First-principles data

tetragonal Rh2NiGa3 (P4/mmm), Rh_Ni^{×} defect, simulation box of 24 atoms; DFT (r2SCAN); avg. 1NN radial relaxation around the defect (+ outward, − inward) 0.044 Å; largest displacement magnitude among host-lattice atoms 0.044 Å
Ti4SnC2Se (P-6m2), neutral C vacancy, 32-atom cell; DFT (r2SCAN); avg. 1NN radial relaxation around the defect (+ outward, − inward) 0.079 Å; largest displacement magnitude among host-lattice atoms 0.080 Å
monoclinic CsGaS3 (P21/c), V_Ga^{×} defect, simulation box of 40 atoms; hybrid DFT (HSE06); avg. 1NN radial relaxation around the defect (+ outward, − inward) -0.091 Å; largest displacement magnitude among host-lattice atoms 1.488 Å
monoclinic La2YAg (C2/m), V_Ag^{×} defect, simulation box of 32 atoms; DFT (r2SCAN); avg. 1NN radial relaxation around the defect (+ outward, − inward) -0.043 Å; largest displacement magnitude among host-lattice atoms 0.124 Å
trigonal Ba2Pt3Zn6 (P31m), V_Zn^{×} defect (8-fold site), simulation box of 33 atoms; DFT (r2SCAN); avg. 1NN radial relaxation around the defect (+ outward, − inward) 0.033 Å; largest displacement magnitude among host-lattice atoms 0.213 Å
Sn3PtS4Se4 (Pm), neutral S vacancy (site 1 of 4), 24-atom cell; r²SCAN+D3(BJ); avg. 1NN radial relaxation around the defect (+ outward, − inward) -0.048 Å; largest displacement magnitude among host-lattice atoms 1.146 Å
trigonal RbGaBiH (P3m1), V_Bi^{×} defect, simulation box of 36 atoms; DFT (r2SCAN); avg. 1NN radial relaxation around the defect (+ outward, − inward) -0.239 Å; largest displacement magnitude among host-lattice atoms 0.317 Å
MgCd2Zn3Te6 (Pmm2), neutral Zn vacancy (site 2 of 3), 24-atom cell; DFT (r2SCAN); avg. 1NN radial relaxation around the defect (+ outward, − inward) -0.109 Å; largest displacement magnitude among host-lattice atoms 0.146 Å
monoclinic Ti5Nb3C2N6 (Pm), V_C^{×} defect (next to 4 Nb and 2 Ti), simulation box of 32 atoms; DFT (r2SCAN); avg. 1NN radial relaxation around the defect (+ outward, − inward) 0.045 Å; largest displacement magnitude among host-lattice atoms 0.076 Å
Zn3In2Se6 (P3m1), neutral Se vacancy (next to 3 In and 1 Zn), 33-atom cell; r²SCAN+D3(BJ); avg. 1NN radial relaxation around the defect (+ outward, − inward) 0.124 Å; largest displacement magnitude among host-lattice atoms 1.647 Å
tetragonal bismuth orthoniobate (I41/a), V_Nb^{×} defect, simulation box of 24 atoms; DFT (r2SCAN); avg. 1NN radial relaxation around the defect (+ outward, − inward) 0.765 Å; largest displacement magnitude among host-lattice atoms 0.933 Å
trigonal Ga5Al3N6As2 (P3m1), V_As^{×} defect (next to 4 Ga), simulation box of 48 atoms; DFT (r2SCAN); avg. 1NN radial relaxation around the defect (+ outward, − inward) -0.397 Å; largest displacement magnitude among host-lattice atoms 0.433 Å
rhombohedral Ti3PtSe6 (R-3), Pt_Ti^{×} defect (site 2 of 2), simulation box of 30 atoms; DFT (r2SCAN); avg. 1NN radial relaxation around the defect (+ outward, − inward) -0.017 Å; largest displacement magnitude among host-lattice atoms 0.142 Å
triclinic Ca3Ga3Si (P-1), V_Ca^{×} defect (8-fold site), simulation box of 28 atoms; DFT (r2SCAN); avg. 1NN radial relaxation around the defect (+ outward, − inward) 0.004 Å; largest displacement magnitude among host-lattice atoms 0.369 Å
trigonal RuRhCoAl (P3m1), Al_Rh^{×} defect, simulation box of 36 atoms; DFT (PBEsol); avg. 1NN radial relaxation around the defect (+ outward, − inward) 0.009 Å; largest displacement magnitude among host-lattice atoms 0.051 Å
tetragonal anhydrous lithium hydroxide (P4/nmm), V_H^{×} defect, simulation box of 24 atoms; HSE06+D3; avg. 1NN radial relaxation around the defect (+ outward, − inward) 0.088 Å; largest displacement magnitude among host-lattice atoms 0.088 Å